Computed values

Sr6CuAg5Zn6 (space group P-62m) was studied in HSE12s (remark: doubtful: it includes the strain energy of another functional's geometry), where its alloy formation enthalpy from the P-62m parent compounds SrAgZn and SrCuZn equals -1.075 meV atom⁻¹.